According to HSE06 on r2SCAN+rVV10 geometries, a free-standing (100) film of 6 cation layers cut from polar orthorhombic (Pca21) Hf0.5Zr0.5O2 (polar axis c, Hf and Zr in alternate planes, at -3% biaxial strain, bare) (remark: not checked against measurements) has a surface formation energy (mean of both faces, relative to the equally strained crystal) of 1.48 J m-2, a ΔE vs. unstrained bulk m-phase (P21/c) of 522.2 meV per cation, an energy of the corresponding bulk at the same strain with respect to unstrained monoclinic (P21/c) bulk of 151.7 meV per cation and a vacuum-level shift on going from the negatively to the positively polarised face of -0.18 eV.
At the r2SCAN+rVV10 level, a free-standing (011) film of 8 cation layers cut from monoclinic (P21/c) HfO2 (with 4 H2O taken up on each face per 37 Å² cell) (remark: this method missed its lab check) shows a surface formation energy (mean of both faces, relative to the crystal and free H2O at 0 K) of -0.54 J m-2 and a total-energy change on adsorption per H2O added to the pristine slab (negative if stabilizing) of -1.465 eV.
According to one-shot HSE06 on r2SCAN+rVV10 orbitals and geometries, a slab model of the orthorhombic Pca21 ZrO2 (101) surface (free-standing, 8 cation layers) (polar axis c, with 1 × (O replaced by N on the positive face and O replaced by F on the negative face) per 37 Å² cell) (remark: not checked against measurements) has a surface formation energy (mean of both faces, relative to the crystal and free HF and NH3 and H2O at 0 K) of 1.66 J m-2, an energy relative to the bulk monoclinic (P21/c) phase and free HF and NH3 and H2O at 0 K of 541.7 meV per cation, a bulk energy of the parent phase with respect to monoclinic P21/c bulk of 62.4 meV per cation, an energy change from the bare film (per pair of charges put on the faces, taking up HF and NH3 and giving off H2O, negative if favorable) of -0.570 eV and an ionisation potential shift relative to the clean slab (measured from the bulk valence band maximum, averaged over the two faces) of 0.16 eV.
According to r2SCAN on r2SCAN+rVV10 geometries, a free-standing (001) film of 6 cation layers cut from anatase (I41/amd) TiO2 (2×2 cell, with 1 × (3 O replaced by 2 N) on each face per 57 Å² cell) (remark: not checked against measurements) has a surface formation energy (mean of both faces, relative to the crystal and free NH3 and H2O at 0 K) of 2.45 J m-2, a total energy change from the clean film per replacement of 3 O by 2 N, with NH3 uptake and H2O release (exothermic if negative) of 4.530 eV and a vacuum-level difference ΔE_vac between the two sides (absolute value) of 0.00 eV.
According to optB88-vdW//rev-vdW-DF2, a (110)-oriented Rh2Si surface [Pnma, no. 62] (outer planes as cut: Rh/Rh/Rh/Si at depths of 0.0/0.2/0.6/0.8 Å, axes: 5.5 × 3.9 × 7.4 Å) (remark: not checked against measurements) has a surface formation energy (at mid-range chemical potentials) of 2.45 J m-2.
According to one-shot HSE06 on r2SCAN+rVV10 orbitals and geometries, a free-standing (-201) film of 8 cation layers cut from θ (C2/m) Al2O3 (indexed on a 11.8 × 2.9 × 5.6 Å cell, bare) (remark: not checked against measurements) has a surface formation energy (mean of both faces) of 1.26 J m-2, an energy relative to the bulk α (corundum, R-3c) phase of 247.6 meV per cation and an energy of the crystal that it was cut from relative to the bulk α (corundum, R-3c) phase of 45.1 meV per cation.
At the optB88-vdW//rev-vdW-DF2 level, a (001)-oriented TiSi surface [Pnma, no. 62] (outer planes as cut: Ti/Si/Si/Ti at depths of 0.0/0.1/1.1/1.2 Å, axes: 6.5 × 3.6 × 5.0 Å) (remark: not checked against measurements) shows a surface formation energy of 1.97 J m-2.
At the LDA on r2SCAN+rVV10 geometries level, free-standing GeO2 in the rutile structure (P42/mnm, (110) slab, thickness = 4 cation layers) (2×1 cell, with 2 H2O taken up on each face per 36 Å² cell) (remark: the same calculation in r2SCAN+rVV10 missed its lab check) shows a surface formation energy (mean of both faces, relative to the crystal and free H2O at 0 K) of -0.42 J m-2 and a total-energy change on adsorption per H2O added to the pristine slab (negative if stabilizing) of -1.898 eV.
According to LDA on r2SCAN+rVV10 geometries, a free-standing fluorite-type CeO2 (Fm-3m) nanosheet with (100) faces and 2 cation layers (bare) (remark: not checked against measurements; it may have no barrier to the lower form; only metastable) has a surface formation energy (mean of both faces) of 1.93 J m-2, an energy relative to the bulk cubic (fluorite, Fm-3m) phase of 1776.5 meV per cation and a vacuum-level difference ΔE_vac between the two sides (absolute value) of 0.03 eV.
According to RPBE//rev-vdW-DF2, a (210)-oriented CoSi2 surface [Fm-3m, no. 225] (outer planes as cut: Co/Si2/Co/Si2 at depths of 0.0/0.6/1.2/1.8 Å) (remark: not checked against measurements) has a surface formation energy (at mid-range chemical potentials) of 2.06 J m-2.
At the r2SCAN+rVV10 level, free-standing rs-MgO(100) (bulk space group Fm-3m, thickness of 8 cation layers) (2×2 cell, with 1 H2O taken up on each face per 35 Å² cell) (remark: this method missed its lab check) shows a surface formation energy (mean of both faces, relative to the crystal and free H2O at 0 K) of 0.98 J m-2 and a total-energy change on adsorption per H2O added to the pristine slab (negative if stabilizing) of -0.668 eV.
According to r2SCAN on r2SCAN+rVV10 geometries, a (010)-oriented freestanding β-Ga2O3 (C2/m) film 10 cation layers thick (indexed on a 12.2 × 3.0 × 5.8 Å cell, with 4 H2O taken up on each face per 69 Å² cell) (remark: the same calculation in r2SCAN+rVV10 missed its lab check) has a surface formation energy (mean of both faces, relative to the crystal and free H2O at 0 K) of 0.04 J m-2 and a total-energy change on adsorption per H2O added to the pristine slab (negative if stabilizing) of -1.610 eV.